| Crystal | Symmetry | Case | Method | Result |
|---|---|---|---|---|
| Sc<sub>2</sub>NiS | Cmcm, no. 63 | - | G₀W₀@r2SCAN | G0W0 quasiparticle lifetime of electrons 2 eV above the Fermi level 3.5 fs; electron inelastic mean free path λ at 2 eV in the G0W0 approximation 0.9 nm; electron inelastic mean free path λ at 5 eV in the G0W0 approximation 0.3 nm; τ<sub>h</sub> at 2 eV (G₀W₀) 4.0 fs; inelastic mean free path (IMFP) of 2 eV holes from G₀W₀ 0.5 nm |
| La<sub>3</sub>N<sub>2</sub>F<sub>3</sub> | C2/m, no. 12 | - | r2SCANh | static relative permittivity 15.1 |
| Co<sub>3</sub>Mn<sub>3</sub>Ge<sub>2</sub>Te<sub>4</sub> | P-6m2, no. 187 | - | PBEsol | bulk modulus K 57 GPa |
| InV<sub>7</sub>O<sub>18</sub> | P1, no. 1 | temperature: 300 | Boltzmann equation in the hybrid HSE06 | mean relative phonon linewidth at 300 K (BTE, HSE06) 5.87 %; proportion of lattice thermal conductivity due to interband phonon tunnelling at 300 K (Boltzmann transport, HSE06) 48.08 % |